DFT results

crystal; case; functional; remark; quadrupole coupling C_Q of ⁷¹Ga [MHz]
amorphous InGaZnO4 with a low mass density of 5.53 g cm⁻³; Ga atom (bonded to 5 O at 1.89 to 2.10 Å), undefected host, quenched structure no. 1; r²SCAN with semicore states; "such values missed their lab check; a learned potential made the glass"; 12.4